{"compound": "CoGe", "space_group": "Pnma, #62", "system": "(100) slab, 8.0 Å thick layer", "method": "HSE06 hybrid DFT", "remark": "doubtful: it includes the strain energy of another functional's geometry", "surface energy [J/m²]": 0.57}
{"compound": "AgBO2", "space_group": "C2/c, #15", "method": "MACE-MPA-0+D3(BJ) (machine-learned potential)", "volume [Å³ per atom]": 12.4}
{"compound": "MoTaTiW", "space_group": "F-43m, #216", "system": "Re atom occupying a Mo lattice site, 1 in every 8 substituted", "method": "MACE-MPA-0 (machine-learned potential)", "substitution energy [eV]": -0.64}
{"compound": "In6NPSb4", "space_group": "Pmm2, #25", "system": "neutral In vacancy defect (next to 2 N), 24-atom host supercell, chemical potentials taken from the elemental phases", "method": "DFT-LDA", "remark": "doubtful: it includes the strain energy of another functional's geometry", "formation energy [eV]": 2.42}
{"compound": "Al3Ni2V", "space_group": "P4/mmm, #123", "method": "rMS-RPBEl", "remark": "doubtful: it includes the strain energy of another functional's geometry", "formation energy [eV per atom]": -0.54}
{"compound": "CuSbSe3Sn", "space_group": "P21/m, #11", "method": "r2SCAN meta-GGA", "remark": "doubtful", "mean electron effective mass [electron masses]": 0.23}
{"compound": "BiCuF2S", "space_group": "Cmcm, #63", "method": "PET-OMAD-S (machine-learned potential)", "volume [Å³ per atom]": 17.4}
{"compound": "BiCdClS2", "space_group": "C2/m, #12", "system": "Te atom occupying a Cl lattice site, 1 in every 6 substituted", "method": "GW (G₀W₀@r²SCAN)", "theoretical gap between filled and empty levels [eV]": 0.880}
{"compound": "BaIrO6Sc", "space_group": "P312, #149", "method": "r2SCAN meta-GGA", "lattice constant a [Å]": 5.339, "lattice constant c [Å]": 5.680}
{"compound": "A15 SnV3", "system": "Ge atom occupying a Sn lattice site, 1 in every 8 substituted", "method": "r2SCAN meta-GGA", "lattice constant a [Å]": 4.912, "mean distance from the doped site to its 12 nearest neighbours [Å]": 2.655, "change in volume per atom [%]": -1.398}
{"compound": "C2IrTa4", "space_group": "Cmcm, #63", "system": "neutral Ta vacancy defect (4-fold site), 42-atom supercell", "method": "HSEsol", "density of states within about 0.4 eV of the Fermi level [states/eV per atom]": 0.381}
{"compound": "NiCu3Al3", "space_group": "R3m", "system": "(11-20) surface, 5.4 Å film", "method": "DFT (PBEsol)", "work function [eV]": 4.17}